formula & space group & case & method & remark & V/N [A^3/atom] \\
\hline
BiCuCa & #186 & - & DFT-r2SCAN & doubtful: it relaxed to a cell whose proportions differ from the given one's by over 8% & 24.9 \\
NbKS$_3$ & #38 & under uniaxial strain of -2.4% in the [001] direction & DFT (LDA) & - & 21.8 \\